Computed values

4H-SiC in P6$_3$mc, Cl$_{\mathrm{C}}$–Ti$_{\mathrm{Si}}$, 4H polytype, charge +2, spin 1/2, on the quasi-cubic site of C and the quasi-cubic site of Si, about Cs symmetry, nucleus: Cl with 3 Si at 2.28 to 2.31 Å and 1 Ti at 2.42 Å, part of the defect, 2.42 Å from the atom with the most spin | HSE06 hybrid DFT (remark: rough, as it's sensitive to the k-mesh; the isotropic part lacks core polarization; in a test radical the isotropic part was over 25% off the all-electron value) | ³⁵Cl HFC tensor principal component (smallest in magnitude) -6.83 MHz | ³⁵Cl principal hyperfine coupling constant of intermediate magnitude -7.15 MHz | ³⁵Cl HFC tensor principal component (largest in magnitude) -8.21 MHz
alpha-Al$_2$O$_3$ in R$\bar{3}$c, Ca$_{\mathrm{Al}}$–Cl$_{\mathrm{O}}$, charge +2, spin 1, about C1 symmetry, nucleus: Cl with 3 Al at 2.14 to 2.25 Å and 1 Ca at 2.50 Å, part of the defect, 6.03 Å from the atom with the most spin | HSE06 hybrid DFT (remark: the isotropic part lacks core polarization; in a test radical the isotropic part was over 25% off the all-electron value) | ³⁵Cl HFC tensor principal component (smallest in magnitude) 0.00 MHz | ³⁵Cl principal hyperfine coupling constant of intermediate magnitude -0.28 MHz | ³⁵Cl HFC tensor principal component (largest in magnitude) 2.49 MHz